Computed values

Crystal & Space group & Case & Functional & Remark & Result \\
\hline
(111) facet of Y2O3 in the bixbyite structure, hydroxylated to 3.1 bridging OH per nm² & - & surface Y atom (bonded to 5 O; 1.6 Å below the adsorbate-free surface's top heavy atom; one of 2 alike) beside the adsorbed product of the step O-H* + AlMe3 → O-AlMe2* + CH4, at a coverage of 0.52/nm² & PBEsol ΔSCF on r2SCAN+rVV10 geometries & its lab check passed, but had no case like this; its calibration, in a metal, may not carry over; the product may have lower forms; less sure for a transition metal in a compound & E_B(Y 3d5/2) (adsorbate-free surface E_vac = 0, calibrated to one experimental line) 160.06 eV \\
β-Si3N4(10-10) slab with 3.0 HBr adsorbed per nm² of its initially bare face & - & simulation cell with a 1.32 nm² cross-section parallel to the surface & r2SCAN+rVV10 & a rebuilt layer, which a real surface needn't reach & initial mean Bader charge of surface N later bonded to 1 added H -2.28 e; q_N from Bader analysis, averaged over surface N with 1 bonded added H, after modification -2.03 e; initial mean bond distance to back-bonded Si neighbors, intact bonds, for surface N that takes up 1 added H 1.614 angstrom; avg. N-Si back bond length, modified surface, intact bonds, surface N with 1 added H 1.699 angstrom \\
Si-O bond cleavage in Si(OH)3-OH by HF in aqueous solution & - & 4 added explicit waters, c(etchant) = 1 mol/L, along the associative path & DLPNO-CCSD(T)/CBS//B3LYP-D4 plus ωB97M-V/SMD solvation & this method missed its lab check & ΔG‡ at 25 °C (maximum rise in G from the reactants or any prior minimum) 71.0 kJ mol⁻¹; lg(k/s⁻¹) per bond from Eyring theory at 25 °C and c(etchant) = 1 mol/L 0.4 \\
GaAs (F-43m) with F on 3.12% of the As sites (6.9×10²⁰ cm⁻³) & - & periodic array of neutral dopants, at the undoped r2SCAN lattice, site symmetry mm2, no spin-orbit coupling & HSE06 on r2SCAN geometries & not checked against measurements; one dopant per cell can't show mixed charge states & number of mobile carriers per dopant in the bands of the host 0.00 \\
bare α-Al2O3(1-102) & - & ordered monolayer of the carboxylic acid C7H6O2 (R-COOH → RCOO* + H*, R = phenyl, H* on a surface anion), 4.11 molecules per nm², 2 per cell & r2SCAN+rVV10 on rev-vdW-DF2 geometries & this kind of calculation missed its lab check; such changes were mostly too negative & work function shift relative to the uncoated surface, from the vacuum potential step in the absence of band bending -2.00 eV \\
amorphous InGaZnO_x (In/Ga/Zn molar ratio 5/1/6) & - & O atom (bonded to 1 In and 3 Zn; 2.69 Å from the defect) at interstitial H (charge -1; as H on metal; nearest metals In at 1.9 Å, In at 2.1 Å, Zn at 2.7 Å, Zn at 2.9 Å and In at 3.1 Å) & HSE06 on r2SCAN geometries & such values missed their lab check; a learned potential made the glass; usually not the lowest form at this charge & ¹⁷O C_Q 1.77 MHz \\
bilayer of BiTeCl (Te-Bi-Cl from the bottom) on BiTeCl (Cl-Bi-Te from the bottom) midway between AcB CaB and AcB AbC stacking & - & stacking listed bottom to top, anions in uppercase & rev-vdW-DF2 & not checked against measurements; sensitive to the choice of valence shells & energy relative to AcB CaB stacking 24.85 meV per unit cell; perpendicular distance between facing atomic planes of neighbouring layers 3.327 angstrom \\
rhombohedral LaAlO3 & R-3c & Mg on Al's site, net spin 3 μB at charge +2 and 2 μB at charge +1 & HISS & such barriers missed their lab check, and real ones can be far lower & classical hole capture barrier at charge +1 from the configuration coordinate diagram 0.12 eV \\
Ta & P42/mnm & manganese at a substitutional site (Mn_Ta), most favorable crystallographically distinct site & RPBE on r2SCAN geometries & not checked against measurements & Mn defect formation energy (reference: elemental bulk Mn) -0.07 eV \\
the aqueous oxidation of the Si-Si bond of Si(SiH3)2F-SiH3 (a cluster model of silicon) by ClO⁻ & - & 3 further explicit waters, etchant at 1 mol/L, multistep oxidation & ωB97M-V/SMD//B3LYP-D4 & this method missed its lab check & relative electronic energy of the pre-reactive complex (separated reactants set to zero) -41.9 kJ mol⁻¹; electronic energy of the intermediate adduct with respect to the isolated reactants -72.1 kJ mol⁻¹; electronic energy of the second transition state relative to the separated reactants (Si-O forms, Si-Si breaks and O-Cl breaks) -39.3 kJ/mol; ΔE_elec of the product complex vs. separated reactants -565.7 kJ mol⁻¹ \\
low quartz (SiO2) & - & sulfur-for-oxygen substitution paired with an aluminum-for-silicon substitution (S_O–Al_Si), charge +2, spin 1/2, about C1 symmetry, nucleus: O with 1 S at 1.58 Å and 1 Si at 1.74 Å, 1.58 Å from the atom with the most spin & DD-PBE0 on HSE06 geometries & - & ¹⁷O A_iso -27.3 MHz; ¹⁷O anisotropic HFCC A_aniso (A∥ = A_iso + 2A_aniso) -29.2 MHz; oxygen-17 quadrupole coupling constant (QCC) -10.1 MHz; local spin population from Voronoi analysis 0.156 electrons \\
gaseous SnMe(NH2)2 & - & name: diamido(methyl)tin & binary-encounter-Bethe (BEB) theory on G0W0 levels//ωB97X-D3(BJ) & not checked against measurements & total ionisation cross section σ_ion for 50 eV electrons 13.2 Å²; total ionisation cross section σ_ion for 70 eV electrons 13.6 Å²; total ionisation cross section σ_ion for 100 eV electrons 13.0 Å²; total ionisation cross section σ_ion for 200 eV electrons 10.0 Å²; total ionisation cross section σ_ion for 500 eV electrons 5.76 Å²; total ionisation cross section σ_ion for 1000 eV electrons 3.46 Å² \\